Computed values

rev-vdW-DF2//r²SCAN+rVV10 predicts that the reaction O-[C3H9Si]* + NiCp2 → O-Ni(C5H5)* + [C3H9Si]C5H5 (NiCp2 = bis(cyclopentadienyl)nickel) at a full inhibitor layer of (dimethylamino)trimethylsilane (bound by SiMe3(NMe2) + H* → SiC3H9* + C2H7N; 0.7 per nm²) on methylated a-SiO2 slab modeling SiOCH, bearing 2.8 Si-CH3 groups and 1.4 OH groups per nm² (1.45 nm² cell) (remark: not checked against measurements; an unconfirmed saddle; its electronic state is in doubt; one patch of a glass that a learned potential made; the slab may have a lower form) has a saddle-point energy relative to the isolated reactants of 2.24 eV and an energy barrier with respect to the adsorbed state of 2.78 eV. HSE06-D3(BJ)//r²SCAN+rVV10 predicts that the reaction MoCl5 → MoCl4* + Cl* on amorphous HfO2 with 6.7 F per nm² (1.19 nm² cell) (remark: not checked against measurements; one patch of a glass that a learned potential made; the slab has a lower form) has a ΔE_rxn (separated reactants → adsorbed products, surface annealed) of -2.50 eV.